Calculated properties

optB88-vdW gives BiCdCs (space group P4/nmm) an average DOS within approximately ±0.2 eV of the Fermi level of 0.152 states/eV per atom.
r²SCAN gives AlNiMn (space group P4/nmm) a c33 of 261.1 GPa, a c44 of 157.3 GPa, a Hill-averaged Poisson ratio of 0.277, a polycrystalline longitudinal sound velocity of 7.109 km s⁻¹, a polycrystalline transverse sound velocity of 3.951 km s⁻¹ and a Debye temperature derived from elastic moduli of 583.6 K.
r²SCAN predicts that TiPtNi2 (space group P4/mmm) has an average DOS within approximately ±0.2 eV of the Fermi level of 0.273 states/eV per atom, an average Fermi velocity of 2.690 10⁵ m/s, an intraband plasma frequency ωp (isotropic average) of 2.606 eV, a Drude plasma frequency for light polarized in the basal plane of 2.711 eV, a c-axis Drude plasma frequency of 2.382 eV and a mean ρ0 × λ over crystal directions of 37.40 10⁻¹⁶ Ω m².
r2SCAN+D3(BJ) gives ZnS (space group P3m1) (under biaxial strain of +2.4% in the (0001) plane) a relative permittivity εr (electronic contribution, averaged over directions) of 5.412, an isotropically averaged refractive index n(λ → ∞) of 2.326 and a linear birefringence (e-ray index minus o-ray index) of -0.023. As measured, unstrained ZnS (cubic, F-43m) has a refractive index of 2.4 (at 632 nm, 298 K). As measured, unstrained ZnS (phase not stated) has an electronic permittivity of 5.17. As measured, unstrained ZnS (wurtzite, P63mc) has a size of the birefringence of 0.004 (single crystal, at 1400 nm).
r²SCAN gives Hf2SiO (space group P63/mmc) (remark: without LO-TO splitting) a highest Γ-point phonon frequency of 458 cm^-1.
HSE06+D3(BJ) gives Nb4S3Se5 (space group P3m1) an enthalpy of formation of -1.1 eV/atom.
PET-OMat-S+D3(BJ) (machine-learned potential) predicts that Al2InScN4 (space group P-4m2) (under an applied pressure of 10 GPa) (remark: without LO-TO splitting) has a highest Γ-point phonon frequency of 771 cm^-1.
r2SCAN+D4 predicts that In3Ga2P2Sb3 (space group R3m) (-1% uniaxial strain along [0001]) has a strain energy per atom of 0.889 meV/atom and a σ (uniaxial, tension positive) of -0.998 GPa.
PET-OMat-S (machine-learned potential) gives Al3RhCu2 (space group Cmmm) a lowest zone-center optical phonon frequency (negative if imaginary) of 62.97 cm^-1.
HSE06+D3 gives CuAu-ordered CuAlSe2 (space group P-4m2) a lowest zone-center optical phonon frequency (negative if imaginary) of 63.54 cm^-1.
PET-OMAD-S (machine-learned potential) predicts that In4Pd3Ni (space group Im-3m) has a volume per atom of 17 Å³ per atom.
LDA+U predicts that ZnCdMg2Te4 (space group P-4m2) (biaxially strained by +3% in the (110) plane, cell otherwise fixed) (remark: doubtful) has a relative permittivity εr (electronic contribution, averaged over directions) of 7.207 and an isotropically averaged refractive index n(λ → ∞) of 2.684.
r²SCAN gives KIn2Br3 (space group Immm) a relative permittivity εr (electronic contribution, averaged over directions) of 4.380 and an isotropically averaged refractive index n(λ → ∞) of 2.093.
MACE-MPA-0 (machine-learned potential) gives CsScO2 (space group P63/mmc) (on the lattice of CsLuO2) a lowest zone-center optical phonon frequency (negative if imaginary) of -84.37 cm^-1.
HISS predicts that TiScMg (space group P4/nmm) (lattice fixed to that of MgScZr) has an average DOS within approximately ±0.2 eV of the Fermi level of 0.810 states/eV per atom.
SevenNet-0 (machine-learned potential) predicts that SnNb2 (space group Cmmm) (lattice fixed to that of Hf2Sn) (remark: without LO-TO splitting) has a highest Γ-point phonon frequency of 176 cm^-1.
r2SCAN+D3(BJ) predicts that WInAlO6 (space group P312) (under biaxial strain of +1% in the (10-10) plane) has a relative permittivity εr (electronic contribution, averaged over directions) of 5.275 and an isotropically averaged refractive index n(λ → ∞) of 2.297.
PBEsol gives ZnHgSSe (space group P3m1) (under biaxial strain of +1% in the (0001) plane) a volume per atom of 24 Å³ per atom.
PBEsol gives CdCaSi (space group P4/nmm) an intrinsic resistivity at 300 K of 49 μΩ·cm.
PBEsol gives Sr2B2S5 (space group P1) a calculated energy gap of 2.5 eV.
MACE-MPA-0+D3(BJ) (machine-learned potential) predicts that CeNI (space group P4/nmm) has a c44 of 14.66 GPa and a Hill-averaged Poisson ratio of 0.203.
HISS gives In2ScTe2S2 (space group Cm) a calculated energy gap of 0.0 eV.
r²SCAN predicts that CdAl2SeTe3 (space group P1) (+3% uniaxial strain along [010], other dimensions held) has an average distance from each atom to its closest neighbor of 2.560 Å, a minimum first-shell distance around Te of 2.639 Å and a maximum first-shell Te–neighbour separation r_max of 2.865 Å.
PET-OMat-S (machine-learned potential) gives AuAg5 (space group Pmmm) a volume per atom of 18 Å³ per atom.
r²SCAN gives HgO (space group R3m) a ρ of 10.23 g cm⁻³, an average distance from each atom to its closest neighbor of 2.232 Å, an a of 3.808 Å and a Hg-site bond length averaged over the 4 nearest neighbours of 2.278 Å. Experiment gives HgO (Pnma) a density of 11.14 g/cm³ (298 K).
PBEsol predicts that Ga5C3N (space group P6_3mc) has a c13 of 59.02 GPa, a c33 of 284.8 GPa, a c44 of 86.71 GPa, a Hill-averaged Poisson ratio of 0.229, a polycrystalline longitudinal sound velocity of 6.882 km s⁻¹ and a polycrystalline transverse sound velocity of 4.081 km s⁻¹.
HSE06 predicts that Al2SbAs (space group P-4m2) (1 + 1 superlattice) has a calculated energy gap of 1.4 eV.
PBEsol predicts that IrSnTe (space group P21/c) (on the lattice of IrSnSe) (remark: without LO-TO splitting) has a highest Γ-point phonon frequency of 267 cm^-1.
SevenNet-l3i5 (machine-learned potential) gives InCdRbI6 (space group P312) a c44 of 2.92 GPa, a Hill-averaged Poisson ratio of 0.324, a polycrystalline longitudinal sound velocity of 1.725 km s⁻¹, a polycrystalline transverse sound velocity of 0.880 km s⁻¹ and a Debye temperature derived from elastic moduli of 80.21 K.
DD-r2SCANH gives ZnMg3O4 (space group C2/m) a calculated direct gap Eg,dir of 7.153 eV.
LDA+SOC predicts that Th2P2Se (space group P-3m1) (remark: without LO-TO splitting) has a highest Γ-point phonon frequency of 267 cm^-1.
HSE06 predicts that NiTaGe (space group P-62m) has an average DOS within approximately ±0.2 eV of the Fermi level of 0.410 states/eV per atom.